DFT results

rhombohedral Ag3SeO3F3 (R3) by HSE06 hybrid DFT → calculated band gap 0.0 eV